{"formula": "ordered InSiTe₂.₅S₀.₅", "case": "2D sheet", "xc": "HSEsol", "remark": "doubtful: it includes the strain energy of another functional's geometry", "enthalpy of mixing from the two-dimensional end members InSiTe₃ and InSiS₃ of the same structure type [meV per atom]": 13.11}
{"formula": "ordered InSiTe₀.₅S₂.₅", "case": "2D sheet", "xc": "DFT-r2SCAN", "remark": "doubtful: the cell and its end members may not have kept one structure", "enthalpy of mixing from the two-dimensional end members InSiTe₃ and InSiS₃ of the same structure type [meV per atom]": 14.55}